| Formula | Symmetry | Case | Functional | Remark | Result |
|---|---|---|---|---|---|
| Ni6In2C | #123 | - | HSE06 | - | density of states within about 0.4 eV of the Fermi energy 0.437 states/eV per atom |
| Sn5Ge7 | #115 | - | r2SCAN+SOC | - | density of states within about 0.4 eV of the Fermi energy 0.072 states/eV per atom |
| NaTi5Se8 | C2/m | neutral Se vacancy (site 4 of 4), 28-atom cell | GFN1-xTB (tight binding) | - | density of states within about 0.4 eV of the Fermi energy 2.457 states/eV per atom |
| Ti5Ta3N4 | #99 | Cl(N) defect (site 4 of 4), 1 in 16 | PBEsol | - | density of states within about 0.4 eV of the Fermi energy 0.738 states/eV per atom |
| PdNi2Sn | #123 | Cd(Pd) defect, 1 in 8 | HSE06 | doubtful: the average over energy may be far from the value at the Fermi level itself, and can even change the other way | density of states within about 0.4 eV of the Fermi energy 0.256 states/eV per atom |
| fcc Ir | - | - | r2SCAN | - | density of states within about 0.4 eV of the Fermi energy 0.882 states/eV per atom |
| Mg2Pd | #141 | v(Pd)^× defect, 48-atom cell | MS-PBEl | - | density of states within about 0.4 eV of the Fermi energy 0.393 states/eV per atom |
| V2W6CN7 | #156 | - | vdW-DF3-opt1 | - | density of states within about 0.4 eV of the Fermi energy 0.444 states/eV per atom |
| A15 Mo3Ir | - | Cd(Mo) defect, 1 in 24 | rev-vdW-DF2 | - | density of states within about 0.4 eV of the Fermi energy 0.983 states/eV per atom |
| Hf2TaS5Te | #156 | Se(S) defect (site 4 of 5), 1 in 20 | rev-vdW-DF2 | - | density of states within about 0.4 eV of the Fermi energy 0.333 states/eV per atom |
| Cu2Fe3Al3 | Immm | - | PBEsol | - | density of states within about 0.4 eV of the Fermi energy 0.940 states/eV per atom; spin polarisation in the vicinity of the Fermi level -49.48 %; maximum spin magnetic moment on a single atom 1.426 μ_B |
| C15 TaCr2 | - | Bi(Cr) defect, 1 in 16 | optB86b-vdW | - | density of states within about 0.4 eV of the Fermi energy 0.981 states/eV per atom |
| Mo2V2S5Se3 | #6 | - | r2SCAN+rVV10 | - | density of states within about 0.4 eV of the Fermi energy 0.496 states/eV per atom |
| PtNi3Ge2Si2 | P4mm | - | vdW-DF-C09 | - | density of states within about 0.4 eV of the Fermi energy 0.307 states/eV per atom |
| Ti2InN | P63/mmc | Mg substituting for Ti, 1 in 16 | LDA | - | density of states within about 0.4 eV of the Fermi energy 0.520 states/eV per atom |
| YFe4P12 | #204 | - | r2SCAN+rVV10 | - | density of states within about 0.4 eV of the Fermi energy 0.512 states/eV per atom |
| Sr3InO | #51 | - | r2SCAN | - | density of states within about 0.4 eV of the Fermi energy 0.504 states/eV per atom |
| La4Ni3Pb4 | #146 | Ni(La)^× defect (7-fold site), 33-atom cell | r2SCAN | - | density of states within about 0.4 eV of the Fermi energy 0.665 states/eV per atom |
| La2Ru2GeSi | P4mm | - | r2SCAN | - | density of states within about 0.4 eV of the Fermi energy 0.660 states/eV per atom; Voigt–Reuss–Hill shear modulus 39.23 GPa; Young's modulus (Voigt–Reuss–Hill average) 99.39 GPa; c11 178.4 GPa; c12 72.62 GPa; c13 37.17 GPa |
| MgZrGa2 | #123 | - | PBEsol | - | density of states within about 0.4 eV of the Fermi energy 0.325 states/eV per atom |
| Y4SiPTe2 | #10 | Te(Si)^× defect, 32-atom cell | PBEsol | - | density of states within about 0.4 eV of the Fermi energy 0.320 states/eV per atom |
| V5W3 | #65 | - | PBEsol | - | density of states within about 0.4 eV of the Fermi energy 1.108 states/eV per atom; Voigt–Reuss–Hill shear modulus 75.29 GPa; Young's modulus (Voigt–Reuss–Hill average) 204.8 GPa; ν_VRH 0.360; polycrystalline longitudinal sound velocity 5.363 km s⁻¹; aggregate shear-wave velocity V_S 2.508 km s⁻¹ |
| LaCr6S8 | #148 | P(S) defect (3-fold site), 1 in 16 | revTPSS | - | density of states within about 0.4 eV of the Fermi energy 0.414 states/eV per atom |
| Mg3HfPd4 | #123 | Mg(Pd)^× defect (next to 8 Mg and 6 Pd), 32-atom cell | PBEsol | - | density of states within about 0.4 eV of the Fermi energy 0.473 states/eV per atom |